When ordered FeTe₁.₅S₀.₅ (Pm) is calculated with r²SCAN (remark: doubtful: it includes the strain energy of another functional's geometry), the energy relative to the composition-weighted average of FeTe₂ and FeS₂ in their Pnnm forms is 101.3 meV/atom.
When FeTeS (Pmn2₁) is calculated with GGA-PBEsol, the energy relative to the composition-weighted average of FeTe₂ and FeS₂ in their Pnnm forms is 88.70 meV/atom.